Simulation summary

PET-OMat-S (machine-learned potential) run on In4AsSb3 (No. 38) finished: volume = 34.8 Å³ per atom
DFT (r2SCAN) run on LiVPO5 (Aem2) finished: largest spin moment on one atom = 1.025 μB, energy relative to the Pnma structure = 42.04 meV/atom
hybrid DFT (HSE06) run on Zn3Mn3Se2Te4 (No. 156) (remark: doubtful: the run may have ended in a false, metastable or unconverged electronic or spin state) finished: net moment = 1.25 μB per atom
MACE-MPA-0 (machine-learned potential) run on PbSi5 (lead silicide) (No. 42) finished: volume = 25.0 Å³ per atom